DFT results

[DFT-r2SCAN] orthorhombic Sc3RuC4 in Immm, face: (1 1 2): surface energy of the lowest termination of (112) = 1.69 J/m²